Simulation summary

α-cristobalite SiO2(101) with 4.9 single Si-OH groups per nm², reaction O-GaMe2* + O3 → O-GaMe(CH2-OOOH)* (oxidant's insertion; following O-H* + GaMe3 → O-GaMe2* + CH4; the grafted Ga is bonded to one O and one OH of the surface), surface supercell of 1.63 nm²
functional: HSE06-D3(BJ)//r2SCAN+rVV10
remark: not checked against measurements; an electron probably moves on adsorption; the surface has already gained unpaired spins
reactant adsorption energy (negative if bound): -0.33 eV